{"compound": "MgMo2Si2", "space_group": "P4/mbm, no. 127", "method": "rev-vdW-DF2", "electronic density of states near the Fermi level (within about 0.2 eV) [states/eV per atom]": 0.229}
{"compound": "ScPdAg", "space_group": "I4mm", "system": "(110) surface, 9.7 Å film", "method": "vdW-DF-cx", "remark": "doubtful", "electronic density of states near the Fermi level (within about 0.2 eV) [states/eV per atom]": 0.613}
{"compound": "UCu2Si2", "space_group": "I4/mmm, no. 139", "system": "(100) surface, 3.9 Å thick film", "method": "DFT (PBEsol)", "electronic density of states near the Fermi level (within about 0.2 eV) [states/eV per atom]": 1.550, "near-EF spin polarization [%]": 75.72}
{"compound": "ordered In0.5Al0.5P0.5Sb0.5", "space_group": "P2_1/m, no. 11", "system": "(010) surface, 9.9 Å thick film", "method": "HSE12+SOC", "electronic density of states near the Fermi level (within about 0.2 eV) [states/eV per atom]": 0.244}
{"compound": "VPdS2", "space_group": "P-6m2, no. 187", "system": "(11-20) surface, 7.7 Å thick film", "method": "DFT (PBEsol)", "electronic density of states near the Fermi level (within about 0.2 eV) [states/eV per atom]": 0.679}
{"compound": "Si2C", "space_group": "I4_1/amd, no. 141", "system": "(110) surface, 6.9 Å thick film", "method": "BLYP", "electronic density of states near the Fermi level (within about 0.2 eV) [states/eV per atom]": 0.200}
{"compound": "Nb2NiGe2", "space_group": "C2/m, no. 12", "system": "(001) surface, 8.2 Å thick film", "method": "r2SCAN+rVV10", "electronic density of states near the Fermi level (within about 0.2 eV) [states/eV per atom]": 0.486}
{"compound": "ThCd2", "space_group": "P6/mmm", "system": "(11-20) surface, 12.5 Å film", "method": "HISS", "remark": "doubtful", "electronic density of states near the Fermi level (within about 0.2 eV) [states/eV per atom]": 0.708}
{"compound": "TaAlB", "space_group": "Cmcm, no. 63", "system": "(100) surface, 9.9 Å thick film", "method": "DFT (PBEsol)", "electronic density of states near the Fermi level (within about 0.2 eV) [states/eV per atom]": 0.586}
{"compound": "Mg3Rh2Zn4", "space_group": "C2/m, no. 12", "method": "r2SCAN meta-GGA", "electronic density of states near the Fermi level (within about 0.2 eV) [states/eV per atom]": 0.320}
{"compound": "Ti6GaC", "space_group": "R-3, no. 148", "system": "(11-20) surface, 11.6 Å thick film", "method": "DFT-LDA", "electronic density of states near the Fermi level (within about 0.2 eV) [states/eV per atom]": 1.249}
{"compound": "Sc5IrZn4", "space_group": "P4/mmm", "system": "(110) surface, 9.3 Å film", "method": "r2SCAN meta-GGA", "electronic density of states near the Fermi level (within about 0.2 eV) [states/eV per atom]": 0.844}
{"compound": "GaSn2Bi", "space_group": "I-42d, no. 122", "system": "(110) surface, 4.5 Å thick film", "method": "DFT (PBEsol)", "electronic density of states near the Fermi level (within about 0.2 eV) [states/eV per atom]": 0.389}
{"compound": "CaPt2GaSi", "space_group": "P4/nmm, no. 129", "system": "(100) surface, 4.1 Å thick film", "method": "HSE06 hybrid DFT", "remark": "doubtful", "electronic density of states near the Fermi level (within about 0.2 eV) [states/eV per atom]": 0.406}
{"compound": "ZrTi2Mn", "space_group": "P4/mmm", "method": "DFT-LDA", "electronic density of states near the Fermi level (within about 0.2 eV) [states/eV per atom]": 1.249, "⟨vF⟩ [10⁵ m/s]": 2.262}
{"compound": "Pd2CuAl", "space_group": "I4/mmm, no. 139", "method": "DFT (PBEsol)", "electronic density of states near the Fermi level (within about 0.2 eV) [states/eV per atom]": 0.236, "⟨vF⟩ [10⁵ m/s]": 9.981, "shear modulus (VRH average) [GPa]": 63.28, "modulus of elasticity (Hill average) [GPa]": 170.2, "single-crystal elastic constant C11 [GPa]": 254.1, "single-crystal elastic constant C12 [GPa]": 131.5}
{"compound": "Mg5Pd4Sn", "space_group": "P4/mmm", "system": "(110) surface, 6.6 Å film", "method": "DFT (PBEsol)", "electronic density of states near the Fermi level (within about 0.2 eV) [states/eV per atom]": 0.458}
{"compound": "YPdAs2", "space_group": "P4/nmm, no. 129", "system": "(100) surface, 12.0 Å thick film", "method": "TM", "electronic density of states near the Fermi level (within about 0.2 eV) [states/eV per atom]": 0.557}
{"compound": "CoPd", "system": "thin (10-10)-oriented layer, around 9 Å thick, {211} surface in the parent cubic setting, substitutional Ir on the outermost Pd sites", "method": "DFT (PBEsol)", "electronic density of states near the Fermi level (within about 0.2 eV) [states/eV per atom]": 1.358, "near-EF spin polarization [%]": -42.08, "maximum spin magnetic moment on a single atom [Bohr magnetons]": 1.956}
{"compound": "Sc4Ru3Fe", "space_group": "I4/mmm, no. 139", "method": "r2SCAN meta-GGA", "electronic density of states near the Fermi level (within about 0.2 eV) [states/eV per atom]": 0.589, "near-EF spin polarization [%]": -12.14, "maximum spin magnetic moment on a single atom [Bohr magnetons]": 2.798}
{"compound": "PdNiCu4", "system": "thin (110)-oriented layer, approximately 9 Å thick, with Zn on the outermost Cu sites", "method": "r2SCAN meta-GGA", "remark": "doubtful", "electronic density of states near the Fermi level (within about 0.2 eV) [states/eV per atom]": 0.350}
{"compound": "Fe4CoSi", "space_group": "P4/mmm", "method": "N12", "electronic density of states near the Fermi level (within about 0.2 eV) [states/eV per atom]": 0.745, "near-EF spin polarization [%]": -42.64, "maximum spin magnetic moment on a single atom [Bohr magnetons]": 2.629}
{"compound": "Ti3Cu2Al4", "space_group": "C2/m, no. 12", "system": "(010) surface, 8.5 Å thick film", "method": "r2SCAN meta-GGA", "electronic density of states near the Fermi level (within about 0.2 eV) [states/eV per atom]": 0.715}
{"compound": "SrPd4Si2", "space_group": "P4_2/mnm, no. 136", "system": "(001) surface, 9.4 Å thick film", "method": "r2SCAN meta-GGA", "remark": "doubtful", "electronic density of states near the Fermi level (within about 0.2 eV) [states/eV per atom]": 0.602}
{"compound": "Cr4N", "space_group": "Fdd2", "system": "(010) surface, 9.2 Å film", "method": "DFT (PBEsol)", "electronic density of states near the Fermi level (within about 0.2 eV) [states/eV per atom]": 1.008}
{"compound": "PuTe", "space_group": "Fm-3m", "method": "DFT (PBEsol)", "electronic density of states near the Fermi level (within about 0.2 eV) [states/eV per atom]": 4.008, "⟨vF⟩ [10⁵ m/s]": 0.639, "near-EF spin polarization [%]": 94.25, "maximum spin magnetic moment on a single atom [Bohr magnetons]": 5.233}
{"compound": "Ru2PtAl3", "space_group": "P4/mmm", "system": "(101) surface, 8.6 Å film", "method": "DFT (PBEsol)", "electronic density of states near the Fermi level (within about 0.2 eV) [states/eV per atom]": 0.593}
{"compound": "MgPd5Zn2", "space_group": "I4/mmm", "system": "(100) surface, 4.1 Å film", "method": "r2SCAN meta-GGA", "electronic density of states near the Fermi level (within about 0.2 eV) [states/eV per atom]": 0.184}
{"compound": "orthorhombic NiGe", "system": "(110) surface, 4.3 Å thick film", "method": "DFT (PBEsol)", "electronic density of states near the Fermi level (within about 0.2 eV) [states/eV per atom]": 0.733}
{"compound": "La2NiCuO6", "space_group": "R-3", "system": "(11-20) surface, 5.4 Å film", "method": "DFT (PBEsol)", "electronic density of states near the Fermi level (within about 0.2 eV) [states/eV per atom]": 0.553, "near-EF spin polarization [%]": -58.05, "maximum spin magnetic moment on a single atom [Bohr magnetons]": 0.666}
{"compound": "KPtF6", "space_group": "R-3, no. 148", "system": "(11-20) surface, 11.2 Å thick film", "method": "N12", "electronic density of states near the Fermi level (within about 0.2 eV) [states/eV per atom]": 1.467}
{"compound": "TaCo6Al5", "space_group": "Cmmm, no. 65", "system": "(010) surface, 6.1 Å thick film", "method": "r2SCAN meta-GGA", "electronic density of states near the Fermi level (within about 0.2 eV) [states/eV per atom]": 0.383, "near-EF spin polarization [%]": 12.27, "maximum spin magnetic moment on a single atom [Bohr magnetons]": 1.144}